First-principles data

formula; symmetry; method; ΔH_f [eV atom⁻¹]
YNb₂CN₂; No. 164; DFT (PBE); -1.1
LiPtAl₂; No. 225; r2SCAN meta-GGA; -0.9
InTaS₂; No. 166; r2SCAN meta-GGA; -0.9
Ca₃Sn₄Se₇; No. 146; r2SCAN+rVV10; -1.2
IrInSn; No. 216; r2SCAN meta-GGA; -0.3
YAuTe₂; No. 113; r2SCAN+rVV10; -1.0
AcGaGe; No. 156; r2SCAN meta-GGA; -0.8
Rb₃BaH₅; No. 194; DFT-LDA; -0.4
Pr₂MgNi₂; No. 127; r2SCAN meta-GGA; -0.2
ZnGeF₆; No. 148; r2SCAN meta-GGA; -2.7
YPdCu₄; No. 187; r2SCAN meta-GGA; -0.3
NbRhSb; Pnma; r2SCAN+rVV10; -0.4